Computed values

AlSBr (Pmmn)
functional: rev-vdW-DF2
mass density: 2.99 g/cm^3
energy above the convex hull of competing phases: 155 meV/atom

BiSc₂ZrS₂ (P-3m1)
functional: r²SCAN
mass density: 6.18 g/cm^3
energy above the convex hull of competing phases: 143 meV/atom
cohesion energy: 5.11 eV/atom
N(EF): 0.42 per eV per atom

Sr₂Ca₂NiFeMo₂O₁₂ (P2₁/c)
functional: r²SCAN
mass density: 5.30 g/cm^3
energy above the convex hull of competing phases: 49 meV/atom
cohesion energy: 5.66 eV/atom
N(EF): 0.16 per eV per atom

TiCuGe (Pnma)
functional: r²SCAN
mass density: 7.09 g/cm^3
energy above the convex hull of competing phases: 22 meV/atom
cohesion energy: 4.61 eV/atom
N(EF): 0.59 per eV per atom

HfTiTl₂ (I4/mmm)
functional: r²SCAN
mass density: 12.55 g/cm^3
cohesion energy: 3.74 eV/atom
N(EF): 0.652 per eV per atom

CaMo₃Se₄ (P-1)
functional: r²SCAN
mass density: 5.86 g/cm^3
energy above the convex hull of competing phases: 36 meV/atom
cohesion energy: 4.60 eV/atom

tungstenite (WS₂) (P6₃/mmc)
functional: vdW-DF3-opt2
mass density: 7.67 g/cm^3
energy above the convex hull of competing phases: -904 meV/atom
measured: density = 7.6 g/cm³

NaNi₃₀Zn₂₀InGe₄ (C2/m)
functional: r²SCAN
mass density: 8.79 g/cm^3
energy above the convex hull of competing phases: 68 meV/atom
cohesion energy: 3.54 eV/atom
N(EF): 0.41 per eV per atom

Al₇CrO₁₂ (R-3)
functional: r²SCAN
mass density: 4.15 g/cm^3
energy above the convex hull of competing phases: 12 meV/atom
cohesion energy: 6.32 eV/atom

Hf₃NiAl₈ (C2/m)
functional: r²SCAN
mass density: 6.92 g/cm^3
energy above the convex hull of competing phases: 57 meV/atom
cohesion energy: 4.84 eV/atom
N(EF): 0.30 per eV per atom

Cs3AsS4 (Pnma)
functional: r²SCAN+rVV10
mass density: 3.68 g/cm^3
energy above the convex hull of competing phases: -76 meV/atom
cohesion energy: 3.32 eV/atom

Ti₅Al₁₁ (C2/m)
functional: r²SCAN
mass density: 3.54 g/cm^3
energy above the convex hull of competing phases: 46 meV/atom
cohesion energy: 4.35 eV/atom
N(EF): 0.50 per eV per atom

BaSiN2 (Cmce)
functional: r²SCAN
mass density: 5.27 g/cm^3
energy above the convex hull of competing phases: -133 meV/atom
cohesion energy: 5.44 eV/atom

HfPd₅Sb₂ (I4/mmm)
functional: r²SCAN
mass density: 10.50 g/cm^3
cohesion energy: 4.43 eV/atom
N(EF): 0.552 per eV per atom

HfMoC₂ (P6₃/mmc)
functional: r²SCAN
mass density: 11.08 g/cm^3
energy above the convex hull of competing phases: -6 meV/atom
cohesion energy: 7.44 eV/atom
N(EF): 0.03 per eV per atom

MgAlF₅ (C2/c)
functional: r²SCAN
mass density: 3.10 g/cm^3
energy above the convex hull of competing phases: 46 meV/atom
cohesion energy: 5.19 eV/atom

MgGa₃SnP₅ (P1)
functional: r²SCAN
mass density: 3.82 g/cm^3
energy above the convex hull of competing phases: 26 meV/atom
cohesion energy: 3.50 eV/atom

Ti₂TaIn₂C₂ (R-3m)
functional: GGA-PBEsol
mass density: 8.47 g/cm^3
energy above the convex hull of competing phases: -4 meV/atom
N(EF): 0.36 per eV per atom

Hf₄N₃ (R3m)
functional: r²SCAN
mass density: 13.55 g/cm^3
energy above the convex hull of competing phases: 53 meV/atom
cohesion energy: 7.33 eV/atom
N(EF): 0.38 per eV per atom

B2 OsSi
functional: r²SCAN
mass density: 14.33 g/cm^3
energy above the convex hull of competing phases: 27 meV/atom
cohesion energy: 6.74 eV/atom
N(EF): 0.13 per eV per atom
measured: density = 13.98 g/cm³ (CsCl type)

RbHf₅N₆ (P6₃/mmc)
functional: r²SCAN
mass density: 11.33 g/cm^3
energy above the convex hull of competing phases: 29 meV/atom
cohesion energy: 6.82 eV/atom
N(EF): 0.16 per eV per atom

Mn15FeV4N20 (P-4)
functional: r²SCAN
mass density: 5.04 g/cm^3
energy above the convex hull of competing phases: 45 meV/atom
cohesion energy: 4.86 eV/atom
N(EF): 0.22 per eV per atom

ReSiB (I4mm)
functional: r²SCAN
mass density: 11.40 g/cm^3
energy above the convex hull of competing phases: 303 meV/atom
cohesion energy: 6.25 eV/atom
N(EF): 0.07 per eV per atom

Mg₃Rh₄Tl₂H (I4/mmm)
functional: GGA-PBEsol
mass density: 9.60 g/cm^3
energy above the convex hull of competing phases: 70 meV/atom
N(EF): 0.41 per eV per atom